transition-state theory on ωB97M-V//r2SCAN+rVV10 gives the reaction [C4H7O2]* + Ru(tmm)(CO)3 → [C4H7O2]Ru(tmm)(CO)2* + CO (Ru(tmm)(CO)3 = tricarbonyl(trimethylenemethane)ruthenium) at a full inhibitor layer of butanoic acid (bound by nPrCOOH + OH* → C4H7O2* + H2O; 3.4 per nm²) on amorphous SiO<sub>2</sub> with 4.1×10¹⁴ OH/cm² (lateral cell area 1.45 nm², under 10 Pa of gas) (remark: not checked against measurements; an unconfirmed saddle; one patch of a glass that a learned potential made; the slab has a lower form; with estimated vibrations) a log10 k<sub>fwd</sub> (k<sub>fwd</sub> in s⁻¹, adsorbed reactant) at 250 °C of -5.4.

CCSD(T)//PBE0-D3(BJ) predicts that the gas-phase reaction SiH3I → SiH3 + I has a bond dissociation enthalpy, ΔH_298 of 303.2 kJ/mol.

a collision-limit estimate on CCSD(T)//PBE0-D3(BJ) predicts that the gas-phase reaction [Mg(nPr)2]2 → 2 Mg(nPr)2 (remark: not checked against measurements) has a common logarithm of an upper bound on the high-pressure-limit rate constant in s⁻¹ at 200 °C of 6.7, a common logarithm of an upper bound on the high-pressure-limit rate constant in s⁻¹ at 300 °C of 9.0 and a common logarithm of an upper bound on the high-pressure-limit rate constant in s⁻¹ at 400 °C of 10.7.

rev-vdW-DF2//r2SCAN+rVV10 predicts that the reaction Ru(tmm)(CO)3 → Ru(tmm)(CO)2* + CO (Ru(tmm)(CO)3 = tricarbonyl(trimethylenemethane)ruthenium) at a full inhibitor layer of (dimethylamino)trimethylsilane (bound by SiMe3(NMe2) + H* → SiC3H9* + C2H7N; 2.8 per nm²), less one molecule per cell, on Cu<sub>2</sub>O(100) with 5.6 bridging OH per 100 Å² (model for the native oxide on copper) (slab cell with a surface area of 1.43 nm²) (remark: not checked against measurements) has a TS energy relative to separated reactants of 1.43 eV, a reaction barrier from the adsorbed state of 2.01 eV, a shift of the transition-state energy by the inhibitor, inhibited less uninhibited surface, each at its best site of 0.51 eV, an E(adsorbed products) − E(separated reactants) of 1.18 eV and a ΔE<sub>rxn</sub> (separated reactants → separated products) of 1.13 eV.

DFT (LDA) predicts that P21/c-phase HfO<sub>2</sub> with 50% Zr on cation sites, the dopants filling adjacent cation planes in turn, with the plane normal along the polar phase's b axis (σ = 0, Hf<sub>16</sub>Zr<sub>16</sub>O<sub>64</sub> supercell) (remark: not checked against measurements) has a total energy relative to the ferroelectric orthorhombic phase (Pca21) of -43.8 meV per formula unit.

rev-vdW-DF2 gives Cl–H bond scission of HCl* to Cl* + H* over the Al/Co termination of CoAl(110) (remark: the saddle is mainly another motion than the bond's breaking) a Cl-H separation at the saddle point for the dissociating bond of 1.33 Å, an imaginary frequency of the transition state (magnitude, rigid slab) of 135 1/cm, a net adsorbate charge at the transition state from Bader analysis of -0.03 e and a ZPVE correction to the forward barrier height of -0.01 eV.

LDA on rescaled PBEsol geometries predicts that the (3 -1 1) surface of RuAl (ruthenium monoaluminide) [Pm-3m, No. 221] (unreconstructed, vicinal to Al-ended (100), second lowest-energy edge termination in PBEsol at midway chemical potentials, whose least coordinated atom is Al with 4 neighbours, with 1 more Al atom per period than the crystal and its terraces would have) (remark: not checked against measurements) has a WF of 4.06 eV.

DFT-r2SCAN predicts that an O atom (bonded to 4 In; 3.53 Å from the defect) at an O vacancy holding one H (charge +1; as H on metal; the missing O was bonded to 3 In; nearest metals In at 2.1 Å, In at 2.3 Å, In at 2.5 Å, In at 3.1 Å and In at 3.2 Å) in a-InZnO (In:Zn = 5:1) (remark: such values missed their lab check; a learned potential made the glass) has a ¹⁷O quadrupolar coupling constant C_Q of 3.05 MHz and a η<sub>Q</sub> of 0.64.

r2SCAN on PBEsol geometries gives randomly placed V vacancies in VSi<sub>2</sub> (vanadium disilicide) [P6<sub>2</sub>22, No. 180] (c = 3.2/100 per lattice site, or 10% relative to V sites only) an approx. V share of PDOS(E<sub>F</sub>) of 90 % and an approx. Si share of PDOS(E<sub>F</sub>) of 10 %.

RPBE-D3//r2SCAN+rVV10 gives adsorbed N atom on the bare (110) surface of In<sub>0.5</sub>Ga<sub>0.5</sub>As (θ = 0.69 nm⁻²) (remark: the same calculation in r2SCAN+rVV10 missed its lab check; the alloy is an ordered stand-in; a bond of the surface opens) an energy of adsorption, negative when adsorption is favorable of -3.15 eV and a ΔE<sub>ads</sub> relative to ½ N<sub>2</sub>(g) of 1.91 eV.

r2SCAN with HSE06 band edges gives interstitial F in anatase TiO2 [I41/amd] (in the growth that favours it most, with chemical potentials relative to the elements of -2.7 eV for F) (remark: a lower state may be missing; the guest may have taken a host atom's site; not checked against measurements) an energy of formation for net charge +2 with the electron chemical potential at the VBM of -0.59 eV, an energy of formation for net charge +1 with the electron chemical potential at the VBM of 0.14 eV and a defect formation enthalpy with the Fermi energy at midgap of 1.95 eV.

r2SCAN+rVV10 predicts that a T-phase (P42/nmc) HfO<sub>2</sub> (112) film with 8 layers of metal ions and vacuum on both sides (indices based on a 3.6 × 3.6 × 5.2 Å unit cell, 2×1 in-plane supercell, no adsorbates) (remark: not checked against measurements) has a bulk energy difference ΔE, parent phase minus monoclinic (P21/c) phase of 127.8 meV per cation.